- MgLaCoAl2 (space group P4/mmm, #123), Pt_Co defect, 1 in every 8 substituted: BEEF-vdW density of states within about 0.4 eV of the Fermi energy 0.471 states/eV per atom